First-principles data

crystal & space group & system & method & remark & result \\
\hline
amorphous In-Ga-O with In:Ga = 2:1 & - & O atom (neighbours Ga at 1.91 Å (which has 6 O), Ga at 1.98 Å (5 O), In at 2.05 Å (5 O), In at 2.55 Å (6 O); 2.38 Å from the defect) at an O vacancy holding one H (charge -1; as H on metal; the missing O was bonded to 2 In and 1 Ga; nearest metals Ga at 1.9 Å, In at 2.1 Å, In at 2.3 Å, In at 3.2 Å and Ga at 3.3 Å) & HSE06 ΔSCF on r2SCAN geometries & not checked against measurements; a learned potential made the glass; metals trap two of the electrons, and in HSE06 such forms are almost never as stable as charge +1; without the cell's charged background, about 0.2 eV higher per unit of positive charge & ΔE$_B$(O 1s) with respect to the pristine-film O average -0.13 eV \\
tetragonal SrTiO$_3$ & - & substitutional rhenium impurity at the titanium site, charge +3, atom: O with 1 Re at 1.87 Å, 1 Ti at 2.13 Å and 4 Sr at 2.75 to 2.93 Å, 1.9 Å from the defect & r2SCAN ΔSCF & such values missed their lab check; less sure, as charge may have moved towards the hole & O 1s XPS chemical shift vs. the equivalent site in the defect-free crystal 0.98 eV; O 1s XPS chemical shift vs. the mean of all oxygen sites in the defect-free crystal 0.98 eV; ΔE$_B$(O 1s) due to final-state effects (vs. the same site in the pristine host) -0.25 eV \\
amorphous Ga-Zn-O with Ga:Zn = 2:1 & - & O atom (of a hydroxyl; neighbours Ga at 1.94 Å (which has 4 O), Zn at 2.11 Å (4 O), Zn at 2.14 Å (4 O); H at 0.974 Å; 0.97 Å from the defect) at interstitial H (charge +1; as a hydroxyl; nearest metals Ga at 2.4 Å, Zn at 2.5 Å, Zn at 2.6 Å, Ga at 2.8 Å and Ga at 3.1 Å) & r2SCAN ΔSCF & a learned potential made the glass; without the cell's charged background, about 0.2 eV higher per unit of positive charge & ΔE$_B$(O 1s) with respect to the pristine-film O average 2.39 eV \\
C-type Y$_2$O$_3$ & - & complex formed by a substitutional fluorine impurity at the oxygen site and a substitutional silicon impurity at the yttrium site, charge +2, on the Y site with 6 O at 2.25 to 2.33 Å, atom: O with 1 Si at 1.69 Å and 3 Y at 2.42 to 2.54 Å, 1.7 Å from the defect & r2SCAN ΔSCF & such values missed their lab check & O 1s core-level shift (CLS) referenced to the ideal bulk crystal 1.74 eV; initial-state O 1s binding-energy shift with respect to the pristine crystal 1.32 eV; ΔE$_B$(O 1s) due to final-state effects (vs. the pristine host) 0.42 eV \\
amorphous In-Zn oxide (In:Zn = 1:1) & - & O atom (of a hydroxyl; neighbours In at 2.13 Å (which has 6 O), In at 2.24 Å (6 O); H at 0.975 Å; 0.98 Å from the defect) at interstitial H (charge +1; as a hydroxyl; nearest metals In at 2.6 Å, In at 2.6 Å, In at 2.8 Å, Zn at 2.9 Å and Zn at 3.1 Å) & r2SCAN ΔSCF & a learned potential made the glass; without the cell's charged background, about 0.2 eV higher per unit of positive charge & ΔE$_B$(O 1s) with respect to the pristine-film O average 1.49 eV \\
amorphous In-Ga-Zn oxide (In:Ga:Zn = 3:1:1) & - & O atom (of those within 4 Å) whose 1s level changes most at an O vacancy (charge +2) & r2SCAN ΔSCF & not checked against measurements; a learned potential made the glass; without the cell's charged background, about 0.2 eV higher per unit of positive charge; some sites aren't minima in HSE06; some sites include a lasting rearrangement of the glass & avg. ΔBE(O 1s) (34 sites, vs. mean O BE of the defect-free film) 0.51 eV; O 1s core-level shift (CLS) from the mean O 1s BE of the defect-free film, minimum across 34 sites -0.32 eV; O 1s BE shift vs. the defect-free film's O mean (highest of 34 sites) 1.48 eV; O 1s ⟨ΔE$_b$⟩ over the 5 sites with bonds to 2 In, 1 Ga and 1 Zn (zero at the mean O binding energy of the film without defects) 0.69 eV; average O 1s binding energy shift of the 4 O atoms coordinated by 3 In, with respect to the O average in the defect-free film 0.17 eV \\
rhombohedral LaAlO$_3$ & - & substitutional strontium impurity at the lanthanum site, charge -1, atom: O with 2 Al at 1.89 Å, 1 Sr at 2.58 Å and 3 La at 2.66 to 2.78 Å, 2.6 Å from the defect & HSE06 ΔSCF on r2SCAN geometries & such values missed their lab check & O 1s core-level shift (CLS) referenced to the ideal bulk crystal -0.24 eV \\
alpha-quartz SiO2 & P3221 & S on O's site next to Zr on Si's site, charge +2, atom: O with 1 Si at 1.71 Å, 1 S at 1.78 Å and 1 Zr at 2.15 Å, 1.6 Å from the defect & HSE06 ΔSCF on r2SCAN geometries & such values missed their lab check & O 1s core-level shift (CLS) referenced to the ideal bulk crystal 3.05 eV \\
amorphous HfO$_2$/amorphous Al$_2$O$_3$ heterostructure & - & O atom (bonded to 3 Al at 1.77 to 1.92 Å; 4.6 Å from the defect's centre; 2.5 Å into the amorphous Al2O3 from the interface) at an O vacancy (charge +2; 0.1 Å into the amorphous Al2O3 from the interface) in a stack & PBEsol ΔSCF on HSE06 geometries & atoms' shifts narrowly missed their lab check; one small model of the interface; includes a wider rearrangement of the stack; atoms move off their sites; a lower structure may be missing & ΔE$_B$(O 1s) relative to the same atom in the defect-free system 1.11 eV; initial-state O 1s binding energy shift relative to the same atom in the defect-free structure 1.16 eV; final-state contribution to the O 1s core-level shift relative to the same atom without the defect -0.05 eV \\
amorphous HfO2 on amorphous InGaZnO4 & - & O atom (bonded to 3 Hf at 1.99 to 2.04 Å; 5.8 Å into the amorphous HfO2 from the interface) in a stack & HSE06 ΔSCF & atoms' shifts narrowly missed their lab check; one small model of the interface & core-level shift (CLS) of O 1s from its mean binding energy at interior sites of the amorphous HfO$_2$ 0.19 eV \\
a-InGaZnO$_4$ (cooling rate 3 K/ps) & - & O atom (of a hydroxyl; neighbours Zn at 1.90 Å (which has 4 O), Zn at 1.95 Å (4 O), Zn at 2.03 Å (5 O); H at 1.032 Å; 1.03 Å from the defect) at interstitial H (charge +1; as a hydroxyl; nearest metals Zn at 2.3 Å, Zn at 2.4 Å, Zn at 2.5 Å, Ga at 2.6 Å and In at 2.9 Å) & HSE06 ΔSCF on r2SCAN geometries & a learned potential made the glass; includes a lasting rearrangement of the glass; without the cell's charged background, about 0.2 eV higher per unit of positive charge & ΔE$_B$(O 1s) with respect to the pristine-film O average 1.07 eV \\
clean Pd(111) & - & O atom (in C5MoO5; bonded to C; O-C 1.14 Å) of reacted Mo(CO)6 (split into C5MoO5 (on Pd) and CO (on Pd)), adsorbate coverage of 0.95 per nm² & RPBE ΔSCF on r2SCAN+rVV10 geometries & not checked against measurements; other products may be lower; a charge-transfer final state, so the main line may lie higher & core-level shift (CLS) of O 1s, after addition of the surface's pre-adsorption work function, with respect to O bound to C in the free hexacarbonylmolybdenum(0) molecule -2.35 eV \\
alpha-SnO & - & complex formed by a substitutional sodium impurity at the tin site and a missing oxygen atom, charge +1, atom: O with 3 Sn at 2.13 to 2.18 Å and 1 Na at 2.27 Å, 2.3 Å from the defect & HSE06 ΔSCF on r2SCAN geometries & such values missed their lab check & O 1s core-level shift (CLS) referenced to the ideal bulk crystal -0.06 eV \\
amorphous In-Ga-Zn oxide (In:Ga:Zn = 2:3:1) & - & O atom (neighbours Ga at 1.80 Å (which has 4 O), In at 2.08 Å (5 O), In at 2.12 Å (6 O); 4.0 Å from the defect) at an O vacancy holding two H (charge 0; as two H on metals; the missing O was bonded to 1 In and 2 Ga; nearest metals In at 1.9 Å, Ga at 2.0 Å, Ga at 2.5 Å, Ga at 3.2 Å and Ga at 3.6 Å) & r2SCAN ΔSCF & not checked against measurements; a learned potential made the glass; includes a lasting rearrangement of the glass & ΔE$_B$(O 1s) with respect to the pristine-film O average -0.03 eV \\
amorphous In-Ga-O with In:Ga = 3:1 & - & O atom (neighbours In at 2.02 Å (which has 4 O), In at 2.10 Å (5 O), In at 2.12 Å (6 O); 3.16 Å from the defect) at an O vacancy (charge +2; the missing O was bonded to 2 In and 1 Ga; nearest metals Ga at 2.1 Å, In at 2.5 Å, In at 2.7 Å, In at 3.1 Å and In at 3.2 Å) & HSE06 ΔSCF on r2SCAN geometries & not checked against measurements; a learned potential made the glass; without the cell's charged background, about 0.2 eV higher per unit of positive charge & ΔE$_B$(O 1s) with respect to the pristine-film O average -0.36 eV \\
SiO2 on Si0.5Ge0.5(001) strained to Si & - & O atom (bonded to 2 Si at 1.60 to 1.64 Å with an angle of 145°; 3.2 Å from the defect's centre; 0.8 Å into the amorphous SiO2 from the interface) at a Si dangling bond (backed by two Si and one Ge, a model of the Pb1 centre) (charge -1; 0.7 Å into the Si0.5Ge0.5 from the interface) in a stack & PBEsol ΔSCF on HSE06 geometries & atoms' shifts narrowly missed their lab check; one small model of the interface; the alloy is an ordered stand-in & O 1s BE shift (reference: mean peak position inside the amorphous SiO$_2$, defect absent) -1.25 eV; initial-state contribution to the O 1s core-level shift relative to the mean line position inside defect-free amorphous SiO$_2$ -0.51 eV; final-state relaxation component of the oxygen 1s photoemission shift from the average line inside the amorphous SiO$_2$ before the defect is introduced -0.74 eV \\